PBE run on monoclinic HfO2 (P21/c) (remark: doubtful: it includes the strain energy of another functional's geometry) finished: E − E(Pca21) = -26.55 meV atom⁻¹